DFT results

Compound; System; Theory; Remark; Result
Cl on O's site in amorphous In-Ga-Zn oxide (In:Ga:Zn = 5:1:6); at an O site originally bonded to Zn at 1.90 Å, Zn at 1.93 Å, In at 2.09 Å; HISS; "a learned potential made the glass; not checked against measurements; one site in one model; a lower form exists; includes a lasting rearrangement of the glass"; Fermi level, counted upwards from the conduction band minimum, at which the ion takes two electrons and parts into a neutral O vacancy and a distant ion (charge +1) 0.70 eV
H-terminated Si(001)-(2×1) except at the reaction site; "reaction AsHC(CH3)3* → AsH2* + CH2C(CH3)2(g) (β-hydride elimination; the group's β H atom goes to the As atom that bore the alkyl) at the two atoms of one dimer (Si-AsHC(CH3)3 and Si-H), surface cell area 2.36 nm²"; transition-state theory on RPBE//r²SCAN+rVV10; "not checked against measurements; a lower path may exist; a spin crossing wasn't calculated; a structure isn't fully relaxed; its electronic state is in doubt; the saddle may be that of another motion"; "log10(k/s⁻¹) at 400 °C 6.4; log10(k/s⁻¹) at 600 °C 9.1; log10(k/s⁻¹) at 800 °C 10.9; log10(k/s⁻¹) at 1000 °C 12.0"